Calculated properties

tetragonal BaScAl (space group No. 129) was studied in r2SCAN meta-GGA, where its density of states within about 0.2 eV of the Fermi energy equals 0.466 states/eV per atom. Hf2V3Co (space group R-3m) (+1% uniaxial strain along [11-20]) was studied in DFT (PBEsol), where its density of states within about 0.2 eV of the Fermi energy equals 0.815 states/eV per atom, its E(ε) − E(0) equals 0.699 meV atom⁻¹ and its σ_uniaxial (tensile > 0) equals 1.547 GPa. Within BEEF-vdW, hexagonal Sc4InAl (space group No. 187) is found to have a density of states within about 0.2 eV of the Fermi energy of 1.392 states/eV per atom, a VRH shear modulus G of 41.73 GPa, a Hill-averaged Young's modulus of 103.9 GPa, an elastic stiffness coefficient c11 of 126.9 GPa, an elastic stiffness coefficient c12 of 59.24 GPa and an elastic stiffness coefficient c13 of 26.86 GPa. Within r2SCAN meta-GGA, orthorhombic Zr2HfN3 (space group No. 71) (using the Zr2NbN3 cell parameters) is found to have a density of states within about 0.2 eV of the Fermi energy of 0.305 states/eV per atom, a direction-averaged ω_p of 8.337 eV and an orientationally averaged ρλ figure of merit of 7.244 10⁻¹⁶ Ω m².